Fe_4 supported on non-terminated Si(100) with a p(2×2) buckled-dimer structure, lowest in energy among the flat-lying isomers / r²SCAN+rVV10 (remark: an atom lies within the surface; the lowest form lies wholly beneath the top layer; its magnetic state differs between methods; the flat form isn't level) / r_min(Fe-Fe) within the cluster 2.65 Å / min. distance to a surface silicon atom 2.30 Å / net spin magnetization of the cluster by Hirshfeld partitioning 5.2 μ_B / adhesion energy relative to the free cluster frozen in its supported geometry (positive = bound) 12.32 eV
3-atom iron cluster supported on β-Si3N4(10-10) bearing 4.5 NH2 and 4.5 NH per square nanometre, most favorable stacked or standing-up configuration / r²SCAN+rVV10 (remark: may include a change of the surface itself) / r_min(Fe-Fe) within the cluster 2.20 Å / min. distance to a surface nitrogen atom 2.10 Å / total Bader charge of the cluster 0.09 e / net spin magnetization of the cluster by Hirshfeld partitioning 9.8 μ_B / adhesion energy relative to the free cluster frozen in its supported geometry (positive = bound) 2.45 eV